DFT results

DFT-HSE06 gives NaNO2 (Imm2) (remark: the highest of several in any direction) an ω<sub>LO</sub>(q → 0) of 1475 1/cm.
DFT-r2SCAN predicts that trigonal Rb<sub>2</sub>ZrF<sub>6</sub> (P-3m1, No. 164) (remark: the highest of several in any direction) has an ω<sub>LO</sub>(q → 0) of 583 1/cm.
r2SCANh predicts that HT-LiCoO2 (remark: the highest of several in any direction) has an ω<sub>LO</sub>(q → 0) of 727 1/cm.
revPBE gives Cs2SnI6 (Fm-3m) (remark: the highest of several) an ω<sub>LO</sub>(q → 0) of 158 1/cm.
DFT-PBEsol predicts that sulvanite Cu3VS4 (P-43m) (remark: the highest of several) has an ω<sub>LO</sub>(q → 0) of 457 1/cm.
When EuS (Fm-3m) is measured, the zone-centre LO phonon is 278 cm⁻¹ (cubic, 2 K, IR measurement). r2SCAN+D4 gives rock-salt EuS (remark: the same as its TO mode, since it is a metal in this method) an ω<sub>LO</sub>(q → 0) of 201 1/cm.
DFT-HSE06 predicts that scheelite CaWO<sub>4</sub> (remark: the highest of several in any direction) has an ω<sub>LO</sub>(q → 0) of 921 1/cm.
r2SCAN0 gives xenotime TbPO<sub>4</sub> (remark: the highest of several in any direction) an ω<sub>LO</sub>(q → 0) of 1227 1/cm.
As measured, Ga2S3 (γ, F-43m) has a zone-centre LO phonon of 360 cm⁻¹ (298 K, infrared reflectivity). r2SCAN+D3 predicts that alpha′-Ga<sub>2</sub>S<sub>3</sub> (Cc, No. 9) (remark: the highest of several in any direction) has an ω<sub>LO</sub>(q → 0) of 436 1/cm.
BLYP predicts that Li2GeO3 (Cmc21) (remark: the highest of several in any direction) has an ω<sub>LO</sub>(q → 0) of 835 1/cm.
PBE0 gives rhombohedral RbClO<sub>3</sub> (R3m, No. 160) (remark: the highest of several in any direction) an ω<sub>LO</sub>(q → 0) of 1073 1/cm.
PBE+D3 predicts that alpha-CuGaO<sub>2</sub> (remark: the highest of several in any direction) has an ω<sub>LO</sub>(q → 0) of 727 1/cm.
PBE+D3 predicts that CdSiP<sub>2</sub> chalcopyrite (remark: the highest of several in any direction) has an ω<sub>LO</sub>(q → 0) of 505 1/cm.
BLYP predicts that K2SO4 (Pnma) (remark: the highest of several in any direction) has an ω<sub>LO</sub>(q → 0) of 1108 1/cm.
Measurements on AlN (P63mc) find a zone-centre LO phonon of 888 cm⁻¹ (wurtzite, A1 (E parallel to c)). r2SCAN+rVV10 predicts that wurtzite AlN (P6<sub>3</sub>mc, No. 186) (remark: the highest of several in any direction) has an ω<sub>LO</sub>(q → 0) of 928 1/cm.
DFT-HSE06 predicts that tetragonal HgCl (I4/mmm, No. 139) (remark: the highest of several in any direction) has an ω<sub>LO</sub>(q → 0) of 301 1/cm.
In experiments on BeO (P63mc), the zone-centre LO phonon is 1095 cm⁻¹ (wurtzite, single crystal, E1). r2SCAN0 predicts that wurtzite BeO (P6<sub>3</sub>mc, No. 186) (remark: the highest of several in any direction) has an ω<sub>LO</sub>(q → 0) of 1146 1/cm.
r2SCAN+U, with HSE06's ε∞ predicts that pyrophanite (MnTiO<sub>3</sub>) (remark: the highest of several in any direction) has an ω<sub>LO</sub>(q → 0) of 764 1/cm.
r2SCAN+D3 predicts that orthorhombic K<sub>2</sub>CrO<sub>4</sub> (Pnma, No. 62) (remark: the highest of several in any direction) has an ω<sub>LO</sub>(q → 0) of 994 1/cm.
In the lab, YbS (Fm-3m) shows a zone-centre LO phonon of 272 cm⁻¹ (IR). r2SCAN+D4 gives rock-salt YbS (Fm-3m, No. 225) (remark: the same as its TO mode, since it is a metal in this method) an ω<sub>LO</sub>(q → 0) of 232 1/cm.
revPBE+D3 predicts that mcconnellite (CuCrO<sub>2</sub>) (remark: the highest of several in any direction) has an ω<sub>LO</sub>(q → 0) of 723 1/cm.
DFT-r2SCAN gives perovskite KMgF<sub>3</sub> (remark: the highest of several) an ω<sub>LO</sub>(q → 0) of 567 1/cm.
revPBE+D3 predicts that KLuW2O8 (C2/c) (remark: the highest of several in any direction) has an ω<sub>LO</sub>(q → 0) of 916 1/cm.
r2SCANh gives cubic NbC (remark: the same as its TO mode, since it is a metal in this method) an ω<sub>LO</sub>(q → 0) of 522 1/cm.
DFT (LDA) predicts that xenotime TmPO<sub>4</sub> (remark: the highest of several in any direction) has an ω<sub>LO</sub>(q → 0) of 1197 1/cm.
In the lab, AgF (Fm-3m) shows a zone-centre LO phonon of 9.6 THz (NaCl structure). rVV10 gives rock-salt AgF (Fm-3m) (remark: the same as its TO mode, since it is a metal in this method) an ω<sub>LO</sub>(q → 0) of 187 1/cm.
DFT-r2SCAN predicts that spinel ZnGa<sub>2</sub>O<sub>4</sub> (Fd-3m, No. 227) (remark: the highest of several) has an ω<sub>LO</sub>(q → 0) of 669 1/cm.
r2SCAN+D3 predicts that orthorhombic KNb<sub>3</sub>O<sub>8</sub> (Cmcm, No. 63) (remark: the highest of several in any direction) has an ω<sub>LO</sub>(q → 0) of 1007 1/cm.
r2SCAN+D3 predicts that monoclinic LaVO<sub>4</sub> (P2<sub>1</sub>/c, No. 14) (remark: the highest of several in any direction) has an ω<sub>LO</sub>(q → 0) of 949 1/cm.
DFT (LDA) predicts that orthorhombic ZrSnS<sub>3</sub> (Pnma, No. 62) (remark: the highest of several in any direction) has an ω<sub>LO</sub>(q → 0) of 338 1/cm.
r2SCAN+rVV10 predicts that KTaO3 (Pm-3m) (remark: the highest of several) has an ω<sub>LO</sub>(q → 0) of 810 1/cm.
DFT-HSE06 predicts that spinel ZnCr<sub>2</sub>S<sub>4</sub> (remark: the highest of several) has an ω<sub>LO</sub>(q → 0) of 405 1/cm.